First-principles data

At the optB88-vdW level, an iron substitutional on cobalt (Fe_Co) in Heusler NbCo₂Al (substitution level 1/16) (remark: doubtful: it includes the strain energy of another functional's geometry) shows a substitution energy E_sub of 0.12 eV.